Simulation summary

Within SevenNet-0 (machine-learned potential), La2PtPdBi2 (R3m, no. 160) is found to have a formation energy per atom of -1.0 eV/atom.

InAlAsP (Pm, no. 6) was studied in PBE+D3 (remark: doubtful: it includes the strain energy of another functional's geometry), where its formation energy per atom equals -0.4 eV/atom.

ZrGeSiO6 (P2, no. 3) was studied in rSCAN (remark: doubtful: it includes the strain energy of another functional's geometry), where its formation energy per atom equals -2.7 eV/atom.

Within RPBE, Na3Au3Sb2 (R-3m, no. 166) (remark: doubtful: it includes the strain energy of another functional's geometry) is found to have a formation energy per atom of -0.4 eV/atom.

ordered Sn0.5Si0.5Sb (R3m, no. 160) was studied in r²SCAN+rVV10, where its formation energy per atom equals 0.2 eV/atom.

Within DFT (LDA), InAl2Sb3 (P3m1, no. 156) (remark: doubtful: it includes the strain energy of another functional's geometry) is found to have a formation energy per atom of -0.1 eV/atom.

Within DFT (PBEsol), VWO5 (Pmn21) is found to have a formation energy per atom of -2.4 eV/atom.

Hf3NbO8 (P-4m2) was studied in DFT (r2SCAN) (remark: doubtful: it includes the strain energy of another functional's geometry), where its formation energy per atom equals -3.6 eV/atom.

Sr3SnSe (P3m1, no. 156) was studied in DFT (PBE), where its formation energy per atom equals -0.9 eV/atom.

Sr2ZrPbO6 (Amm2) was studied in DFT (PBEsol), where its formation energy per atom equals -2.5 eV/atom.

PdPtSbSn (P3m1, no. 156) was studied in DFT (LDA) (remark: doubtful: it includes the strain energy of another functional's geometry), where its formation energy per atom equals -0.5 eV/atom.

Cs4BaNi3F12 (R-3m) was studied in PBE+U, where its formation energy per atom equals -2.9 eV/atom.

Ga2AlSbAs2 (Pm, no. 6) was studied in DFT (PBE), where its formation energy per atom equals -0.3 eV/atom.

Within DFT (LDA), Ti4C3N (Pm-3m, no. 221) is found to have a formation energy per atom of -1.4 eV/atom.

V4CrN5 (I4/m) was studied in DFT (LDA) (remark: doubtful: it includes the strain energy of another functional's geometry), where its formation energy per atom equals -1.5 eV/atom.

Within DFT (r2SCAN), Pt2AlO4 (Fd-3m) is found to have a formation energy per atom of -0.8 eV/atom.

Within DFT (PBEsol), Ga2AlSb3 (Cm) is found to have a formation energy per atom of -0.1 eV/atom.

Within DFT (PBE), spinel Sn3N4 (Fd-3m) (remark: doubtful: it includes the strain energy of another functional's geometry) is found to have a formation energy per atom of 0.2 eV/atom.

ordered Mg0.25Zn0.75O (P3m1, no. 156) was studied in DFT (PBE), where its formation energy per atom equals -1.7 eV/atom.

Pb2ZrTiO6 (P4/mmm, no. 123) was studied in DFT (PBEsol) (remark: doubtful), where its formation energy per atom equals -2.4 eV/atom.

TaNbC (P3m1, no. 156) (P3m1 configuration, 17% heteroatomic pairs) was studied in DFT (PBE) (remark: doubtful: it includes the strain energy of another functional's geometry), where its formation energy per atom equals -0.6 eV/atom.

Nb5V2C3N4 (Imm2, no. 44) was studied in DFT (PBE) (remark: doubtful: it includes the strain energy of another functional's geometry), where its formation energy per atom equals -0.9 eV/atom.

Within DFT (PBEsol), ordered Al0.5In0.5N (P2/m, no. 10) (P2/m configuration, 56% heteroatomic pairs) is found to have a formation energy per atom of -0.5 eV/atom.

WTi3Si2Ge2 (Pm, no. 6) was studied in revTPSS (remark: doubtful: it includes the strain energy of another functional's geometry), where its formation energy per atom equals -0.5 eV/atom.